First-principles data

r²SCAN gives BaRh<sub>3</sub>Pb<sub>2</sub> (P6/mmm) a volume of 22.2 Å³/atom.
r²SCAN+D4 predicts that PtTeCl (P-1) has a formation energy of -0.37 eV/atom.
r²SCAN+rVV10 gives CsMg<sub>4</sub>Bi<sub>3</sub> (Cmcm) a net magnetic moment of 0.00 μB/atom.
a fit to the RPA's screening (on r²SCAN's bands) gives Lu3O4I (Cmcm) an inverse range of the screening of 1.39 Å⁻¹.